Simulation summary

When the etch step (*O)3SiF + HCl(g) + NH3(g) → (*O)2SiClF + *OH + NH3(g) (HCl breaking the Si-O back bond, with NH3 as the proton's relay) on amorphous SiO$_{2}$ surface with a coverage of 4.1 OH/nm² (at the Si that starts bonded to F at 1.58, O at 1.60, O at 1.61 and O at 1.63 Å, whose 1.63 Å bond breaks, 1.45 nm² cell) is calculated with r2SCAN+rVV10 (remark: one patch of a glass that a learned potential made; one site of one small amorphous model; the reference surface relaxed to a lower form; the surface is metastable, as it has a lower form), the length of the newly formed Si–Cl bond in the product is 2.01 Å and the length of the newly formed O–H bond in the product is 0.96 Å.

When the etch step (*Ge)2(*GeH)SiH + HCl(g) → (*Ge)2SiHCl + *GeH2 (HCl breaking the Si-Ge dimer bond; Ge in place of three of the site's Si neighbours) on mono-H-terminated Si(100)-(2×1) (one H bonded to each dimer atom) (1.18 nm² cell) is calculated with r2SCAN+rVV10, the length of the newly formed Si-Cl bond in the product is 2.07 Å and the length of the newly formed Ge-H bond in the product is 1.52 Å.

We ran r2SCAN+rVV10 on the etch step (*N)3Si(NH2) + HCl(g) → (*N)3SiCl + NH3(g) (HCl replacing NH2) on Si$_{3}$N$_{4}$ (amorphous, surface NH$_{2}$: 4.3 nm⁻², surface NH: 4.3 nm⁻²) (at the Si that starts bonded to N at 1.72, N at 1.75, N at 1.77 and N at 1.77 Å, whose 1.72 Å bond breaks, 1.16 nm² cell) (remark: its edge-sharing tetrahedra may be unusually reactive; one patch of a glass that a learned potential made; one site of one small amorphous model; the surface is metastable, as it has a lower form) and found that its length of the newly formed Si–Cl bond in the product is 2.11 Å.

We ran r2SCAN+rVV10 on the etch step (*Ge)(*GeH)(*Si)SiH + HCl(g) → (*Ge)(*Si)SiHCl + *GeH2 (HCl breaking the Si-Ge dimer bond) on Si0.5Ge0.5(100)-(2×1), with one H on each dimer atom (at a site where one Si atom starts bonded to H at 1.49, Si at 2.36, Ge at 2.40, Ge at 2.45 Å, 1.22 nm² cell) (remark: one random arrangement of the alloy) and found that its length of the newly formed Si-Cl bond in the product is 2.07 Å and its length of the newly formed Ge-H bond in the product is 1.52 Å.